DFT results

GGA-PBEsol predicts that CsBiS2 (R-3m, rhombohedral) has a minimum optical phonon frequency ω_min at the Γ point (imaginary modes negative) of 43.53 cm^-1, a relative permittivity εr (electronic contribution, averaged over directions) of 7.963, a mean phonon thermal conductivity κph at a temperature of 300 K of 1.734 W/(m K), a basal-plane (⊥ c) lattice thermal conductivity at T = 300 K of 1.869 W/(m K), a κph ∥ c at 300 K of 1.463 W/(m K) and a mean κ_lat of the monoisotopic crystal at T = 300 K of 1.734 W/(m K).